We ran r2SCAN+rVV10 on Na$_{2}$O$_{2}$Pt (Immm) and found that its shear modulus is 32 GPa and its Young's modulus is 85 GPa.